Si-rich a-SiN:H with 13 at.% H (Si52N56H16 model), one N2 molecule, at one cell's bottleneck, in a ring of 6 Si and 3 N atoms, centred 1.44 Å from the nearest atom of the undisturbed glass, closest contact N to N 2.18 Å by r2SCAN+rVV10 (remark: the glass is a bond-switching model; for the intact gas, which may also react with the glass; the gas is partly an ion, which semilocal DFT favours) -> hop length d over the migration barrier 6.4 Å, maximum displacement of any glass atom between the initial and final states of the hop 1.3 Å, barrier height of that single hop above the higher of its two minima, at coarser numerical settings 2.13 eV, ETS − E(deeper site) for that single hop at coarser settings 3.14 eV
GeO2 (amorphous), one triplet O2 molecule, at one cell's bottleneck, in a ring of 11 Ge and 11 O atoms, centred 1.84 Å from the nearest atom of the undisturbed glass, closest contact O to O 2.43 Å by r2SCAN+rVV10 (remark: a learned potential made the glass; the search can miss sites where the gas takes an electron or reacts; the barrier is only a lower bound for its path) -> hop length d over the migration barrier 1.9 Å, maximum displacement of any glass atom between the initial and final states of the hop 0.6 Å, barrier height of that single hop above the higher of its two minima, at coarser numerical settings 0.04 eV, ETS − E(deeper site) for that single hop at coarser settings 0.42 eV
amorphous LaAlO3, one Kr atom, at one cell's bottleneck, centred 1.93 Å from the nearest atom of the undisturbed glass, closest contact Kr to O 2.66 Å by r2SCAN+rVV10 (remark: a learned potential made the glass; bonds of the glass change) -> hop length d over the migration barrier 0.8 Å, maximum displacement of any glass atom between the initial and final states of the hop 2.9 Å, barrier height of that single hop above the higher of its two minima, at coarser numerical settings 0.71 eV, ETS − E(deeper site) for that single hop at coarser settings 0.88 eV
amorphous TiSi2O6, one He atom, at one cell's bottleneck, in a ring of 3 Ti, 3 Si and 6 O atoms, centred 2.24 Å from the nearest atom of the undisturbed glass, closest contact He to O 2.38 Å by r2SCAN+rVV10 (remark: a learned potential made the glass) -> hop length d over the migration barrier 6.4 Å, maximum displacement of any glass atom between the initial and final states of the hop 0.0 Å, barrier height of that single hop above the higher of its two minima, at coarser numerical settings 0.30 eV, ETS − E(deeper site) for that single hop at coarser settings 0.31 eV
a-SiO_x with x = 1.5 (simulation cell: Si44O66), one He atom, at one cell's bottleneck, in a ring of 7 Si and 7 O atoms, centred 2.3 Å from the nearest atom of the undisturbed glass, closest contact He to O 2.42 Å by r2SCAN+rVV10 (remark: the glass is a bond-switching model) -> hop length d over the migration barrier 4.9 Å, maximum displacement of any glass atom between the initial and final states of the hop 0.1 Å, barrier height of that single hop above the higher of its two minima, at coarser numerical settings 0.05 eV, ETS − E(deeper site) for that single hop at coarser settings 0.20 eV
Al2O3 (amorphous), one triplet O2 molecule, at one cell's bottleneck, in a ring of 5 Al and 5 O atoms, centred 1.92 Å from the nearest atom of the undisturbed glass, closest contact O to Al 2.14 Å by r2SCAN+rVV10 (remark: a learned potential made the glass; the search can miss sites where the gas takes an electron or reacts; for the intact gas, which may also react with the glass; the gas is partly an ion, which semilocal DFT favours; some of the gas's spin passes to the glass; a lower path may be missing) -> hop length d over the migration barrier 1.7 Å, maximum displacement of any glass atom between the initial and final states of the hop 0.4 Å, barrier height of that single hop above the higher of its two minima, at coarser numerical settings 0.53 eV, ETS − E(deeper site) for that single hop at coarser settings 0.68 eV
a-SiO_x with x = 1.75 (simulation cell: Si40O70), one HF molecule, at one cell's bottleneck, in a ring of 8 Si and 7 O atoms, centred 2.48 Å from the nearest atom of the undisturbed glass, closest contact H to O 1.66 Å by r2SCAN+rVV10 (remark: the glass is a bond-switching model) -> hop length d over the migration barrier 3.0 Å, maximum displacement of any glass atom between the initial and final states of the hop 0.1 Å, barrier height of that single hop above the higher of its two minima, at coarser numerical settings 0.14 eV, ETS − E(deeper site) for that single hop at coarser settings 0.16 eV
hydrogenated amorphous SiCN with 21 atomic percent hydrogen (simulated as Si46N32C26H28), one CH4 molecule, at one cell's bottleneck, in a ring of 9 Si, 4 C and 5 N atoms, centred 1.18 Å from the nearest atom of the undisturbed glass, closest contact H to H 1.65 Å by r2SCAN+rVV10 (remark: the glass is a bond-switching model; for the intact gas, which may also react with the glass) -> hop length d over the migration barrier 6.5 Å, maximum displacement of any glass atom between the initial and final states of the hop 0.5 Å, barrier height of that single hop above the higher of its two minima, at coarser numerical settings 1.94 eV, ETS − E(deeper site) for that single hop at coarser settings 2.72 eV
amorphous GeSe2, one N2 molecule, at one cell's bottleneck, centred 2.02 Å from the nearest atom of the undisturbed glass, closest contact N to Se 3.01 Å by r2SCAN+rVV10 (remark: a learned potential made the glass) -> hop length d over the migration barrier 6.2 Å, maximum displacement of any glass atom between the initial and final states of the hop 0.9 Å, barrier height of that single hop above the higher of its two minima, at coarser numerical settings 0.10 eV, ETS − E(deeper site) for that single hop at coarser settings 0.82 eV